Computed values

Compound & Symmetry & Case & Theory & Remark & Result \\
\hline
Co$_3$Ni & Pmmn, No. 59 & - & SevenNet-0 (machine-learned potential) & - & volume 10.8 Å³/atom \\
K2IrCl2Br4 & C2/m, #12 & (001) surface, 17.5 Å film & DFT (PBEsol) & - & D(E) averaged from about 0.2 eV below to about 0.2 eV above E$_F$ 0.730 states/eV per atom; spin polarization around the Fermi energy -53.73 %; largest atomic spin magnetic moment 0.515 μ_B \\
paramontroseite VO$_2$ & - & - & HISS & - & largest atomic spin magnetic moment 0.870 μ_B \\
Ba$_2$HgSbBi & Cmc2$_1$, No. 36 & (100) facet, 7.4 Å film & DFT (PBEsol) & - & electron affinity χ 3.06 eV \\
Rb$_2$KCu$_3$As$_2$ & R$\bar{3}$m, No. 166 & - & r2SCAN meta-GGA & - & m$_e$* 0.46 m_0 \\
Ti$_2$RhC & R$\bar{3}$m, No. 166 & (11$\bar{2}$0) facet, 7.4 Å film & r2SCAN meta-GGA & - & D(E) averaged from about 0.2 eV below to about 0.2 eV above E$_F$ 0.695 states/eV per atom \\
NbRh & P2/m, No. 10 & (001) facet, 4.5 Å film & PET-OMAD-S (machine-learned potential) & - & E$_{surf}$ 2.12 J/m2 \\
ilmenite-type MgGeO$_3$ & R$\bar{3}$, No. 148 & phosphorus on the magnesium site (P$_{Mg}$), 1 in 8 & r2SCAN meta-GGA & - & M$_{tot}$ per cell 0.999 μ_B; largest atomic spin magnetic moment 0.368 μ_B \\
Ga$_4$AsP$_2$Bi & P$\bar{4}$2m, No. 111 & - & DFT-LDA & - & calculated band gap 0.00 eV \\
In$_2$TeS & - & selenium on the sulfur site (Se$_{S}$) in a sheet, 1 in 9 & r2SCAN meta-GGA & - & lattice parameter a 4.134 Å; out-of-plane distance between the outermost atoms 5.476 Å; ⟨d⟩ from the doped site to its 3 NNs 2.700 Å; relative variation of the area per atom 0.391 % \\
Ti4NbN4 & I4/m & neutral Ti vacancy, 36-atom cell & HSE06 hybrid DFT & - & D(E) averaged from about 0.4 eV below to about 0.4 eV above E$_F$ 0.338 states/eV per atom \\
Ag2SnSSe2 & Cmc21 & - & DFT (PBEsol) & - & E$_{form}$ -0.20 eV/atom \\
SrCr2As2 & I4/mmm & - & PBEsol+DMFT & not the ground state & largest local d moment surviving at long times in the paramagnet 2.443 μ_B; maximum instantaneous local moment of a d shell 3.019 μ_B \\
ScCuSnS$_3$ & P2$_1$/m, No. 11 & lead on the copper site (Pb$_{Cu}$), 1 in 6 & DFT (PBEsol) & doubtful: a label or description may not fit the structure that was computed & ΔE$_{sub}$ 2.05 eV \\
Ca2AuGe2 & C2/m & (010) surface, 4.4 Å film & r2SCAN meta-GGA & - & nearest-neighbor distance averaged over all atoms 2.651 Å; distance between the top and bottom atomic planes of the slab 2.813 Å; closest atom–atom distance 2.332 Å \\
rhombohedral UCaO$_4$ & - & neutral vacancy on the uranium sublattice (V$_{U}$), 24-atom cell & DFT (PBEsol) & - & calculated width of the largest electronic gap close to E$_F$ 1.173 eV; calculated energy of the lowest unoccupied state relative to the highest occupied state 0.000 eV \\
SrIn$_2$O$_4$ & Fd$\bar{3}$m, No. 227 & hydrogen on the oxygen site (H$_{O}$), 1 in 16 & MACE-MPA-0 (machine-learned potential) & - & ΔE$_{sub}$ 3.86 eV \\
Ta$_3$WMo$_8$ & Immm, No. 71 & (001) facet, 4.8 Å film & PET-OMat-S (machine-learned potential) & doubtful: the cell isn't fully relaxed & E$_{surf}$ 3.34 J/m2 \\
LaRu$_2$Si$_2$N & I4/mmm, No. 139 & - & r2SCAN meta-GGA & - & D(E) averaged from about 0.4 eV below to about 0.4 eV above E$_F$ 0.319 states/eV per atom \\
YCo$_2$Zn & R3m, No. 160 & - & SevenNet-l3i5 (machine-learned potential) & - & volume 16.9 Å³/atom \\
orthorhombic LaTaO$_4$ & - & carbon on the oxygen site (C$_{O}$) (site 3 of 4), 1 in 16 & r2SCAN meta-GGA & - & M$_{tot}$ per cell 2 μ_B; largest atomic spin magnetic moment 0.735 μ_B \\
TaVGe & P4/nmm, No. 129 & neutral antisite germanium on the vanadium sublattice (Ge$_{V}$), 24-atom cell, from the pure elements & WC & doubtful: it includes the strain energy of another functional's geometry & E$_f$ 1.37 eV \\
V$_6$TeSe & Pm$\bar{3}$, No. 200 & - & HSE06 hybrid DFT & - & calculated band gap 0.00 eV \\
In$_4$Ga$_3$N$_7$ & Cm, No. 8 & sulfur on the nitrogen site (S$_{N}$) (site 6 of 7), 1 in 21 & DFT (PBEsol) & - & ΔE$_{sub}$ 0.28 eV \\